Crystal & Symmetry & Case & Method & Remark & Result \\
\hline
yttrium orthoniobate & P21, monoclinic & -1% equibiaxial strain in (001) & PBEsol & - & hole mass (harmonic mean over directions) 1.692 m_e; energy relative to the unstrained cell 2.603 meV/atom; mean in-plane stress, positive in tension -3.363 GPa \\
VNbO5 & Cm, monoclinic & +1.5% equibiaxial strain in (001) & rev-vdW-DF2 & - & calculated smallest direct gap 1.787 eV \\
4H-SiC & P63mc & -4.5% biaxial strain in the (0001) plane, other dimensions held & PET-OMat-S (machine-learned potential) & - & energy relative to the unstrained cell 86.49 meV/atom; mean in-plane stress, positive in tension -32.16 GPa \\
PbZnCl6 & - & freestanding sheet & r2SCAN & doubtful & hole mass (harmonic mean over directions) 2.868 m_e \\